Simulation summary

[DFT-r2SCAN] hexagonal TaN (tantalum nitride) in P-6m2, no. 187, WC-type, uniaxial compression along [10-10], other stress components relaxed: d_min(Ta–N) at peak stress (neighbor pairs of the unstrained lattice) = 2.11 Å, longest Ta-N distance at maximum stress among pairs that are neighbours in the undeformed lattice = 2.25 Å